First-principles data

Formula	Space group	Theory	Calculated band gap [eV]
monoclinic CsH₂PO₄	P2₁/m, monoclinic	HSE06 hybrid DFT	7.09